First-principles data

| Formula | Symmetry | Case | Functional | Remark | Result | experiment |
|---|---|---|---|---|---|---|
| C40 vanadium disilicide | - | - | HSE | doubtful: it includes the strain energy of another functional's geometry | E_form -0.5 eV/atom | formation enthalpy = -125.6 kJ/mol (hexagonal) |
| hexagonal barium zinc germanide BaZnGe | P6̄m2, no. 187 | - | PET-OMat-S (machine-learned potential) | - | polycrystalline shear modulus in the Voigt-Reuss-Hill approximation 24.46 GPa; Hill-averaged Young's modulus 60.50 GPa; elastic modulus C11 78.47 GPa; elastic modulus C12 24.91 GPa; elastic modulus C13 18.48 GPa; elastic modulus C33 66.39 GPa | - |
| SrPbTeO6 | P312 | +3% shear strain between [0001] and [11-20] | GGA-PBEsol | - | lowest optical phonon frequency at Γ (imaginary shown as negative) 85.66 cm⁻¹; one-third of the trace of the high-frequency dielectric tensor 3.970; long-wavelength index of refraction (isotropic average) 1.992 | - |
| orthorhombic BeCdSeTe | Pmm2, no. 25 | - | SG4 | - | maximum zone-centre vibrational frequency of the computational cell 468.8 cm⁻¹; ΔE_mix vs. P4̄m2 Be₂SeTe and P4̄m2 Cd₂SeTe 61.09 meV per atom | - |
| Be2HgZn3Te6 | P3m1 | - | GGA-PBEsol | without LO-TO splitting | ω_max(Γ) 482 cm⁻¹ | - |
| LiGaS2 | I-42d | - | B1WC | - | theoretical E_g (direct) 4.102 eV | LiGaS2 (Pna21): band gap = 4.15 eV |
| Si3Ge2Sn | Imm2 | - | revTPSS | doubtful: it includes the strain energy of another functional's geometry | E_form 0.1 eV/atom | - |
| cubic RuCo₂Ga intermetallic | Fm3̄m, no. 225 | same cell size and shape as FeCo₂Ga | HISS | - | theoretical electronic band gap 0.0 eV | - |
| tetragonal hafnium nitride iodide | P4/nmm, no. 129 | - | LDA+SOC | - | theoretical electronic band gap 1.4 eV | - |
| TiAl | Pnma | - | r2SCAN-L | - | D(E) averaged from about 0.4 eV below to about 0.4 eV above E_F 0.669 states/eV per atom | - |
| SnGeAs2 | I-42d | - | WC | - | theoretical electronic band gap 0.0 eV | - |
| tetragonal Hf₂PtPd intermetallic | P4/mmm, no. 123 | - | GGA-PBEsol | - | lowest optical phonon frequency at Γ (imaginary shown as negative) -49.88 cm⁻¹ | - |
| trigonal lithium aluminum telluride | P3̄m1, no. 164 | - | AM05 | - | electron effective mass 0.26 m₀ | - |
| rhombohedral cadmium tin selenide Cd₅Sn₃Se₈ | R3̄m, no. 166 | - | LDA | - | D(E) averaged from about 0.4 eV below to about 0.4 eV above E_F 0.159 states/eV per atom | - |
| BaSi2 | P63/mmc | - | r²SCAN | - | intrinsic resistivity at 300 K 30 micro-ohm cm | - |
| tetragonal Li₂HgSiSe₄ | I4̄2m, no. 121 | - | GGA-PBEsol | - | E_form -0.7 eV/atom | - |
| trigonal ZrPt₂S₂Se₄ | P3m1, no. 156 | - | rVV10 | - | atomic volume 22 Å³ per atom | - |
| BaHOBr | P63mc | on the lattice of SrHOBr | HSE | - | theoretical E_g (direct) 6.311 eV | - |
| orthorhombic ordered Sr₃Si₀.₅Ge₀.₅O | Imm2, no. 44 | - | r²SCAN | - | E_form -1.5 eV/atom | - |
| orthorhombic ordered Si₀.₅Ge₀.₁₂₅Sn₀.₃₇₅ | Pmm2, no. 25 | - | rVV10 | - | E_form 0.1 eV/atom | - |
| tetragonal zinc silicon nitride | I4̄2d, no. 122 | - | GGA-PBEsol | - | electron effective mass 0.35 m₀ | - |
| NbWTe4 | P2/m | - | GGA-PBEsol | - | D(E) averaged from about 0.2 eV below to about 0.2 eV above E_F 0.589 states/eV per atom | - |
| orthorhombic ordered Cd₀.₇₅Zn₀.₂₅Te | Amm2, no. 38 | ε_[100] = -1.5%, uniaxial | GGA-PBEsol | - | lowest optical phonon frequency at Γ (imaginary shown as negative) 26.83 cm⁻¹ | - |
| Ba6Sr2MgCa3 | Imm2 | - | HSE | - | ΔE_mix vs. F4̄3m Ba₂SrCa and F4̄3m Ba₂MgCa 15.16 meV per atom | - |